With HSE06, we obtain for a Si atom (bonded to 3 Si at 2.30 to 2.36 Å; 0.0 Å from the defect's centre; 1.8 Å into the Si from the interface) at a Si dangling bond (backed by three Si, a centre of the Pb family) (charge -1; 1.8 Å into the Si from the interface) in a stack of SiO2 on Si(110) (model 2) (remark: one small model of the interface) an IAO atomic charge of silicon in the electronic ground state of -0.28 e.